Simulation summary

DFT (PBEsol) gives Hf₂ZrCN₂ in #156 (remark: without LO-TO splitting) a highest zone-center phonon frequency of 604 cm-1.
optB88-vdW gives Ag₂ZnI₄ in #111 (remark: without LO-TO splitting) a highest zone-center phonon frequency of 172 cm-1.
r2SCAN meta-GGA gives SnSSe in #109 (uniaxially strained by +0.5% along [110]) (remark: without LO-TO splitting) a highest zone-center phonon frequency of 304 cm-1.
r2SCAN meta-GGA predicts that KScS₂ in #166 (remark: without LO-TO splitting) has a highest zone-center phonon frequency of 336 cm-1.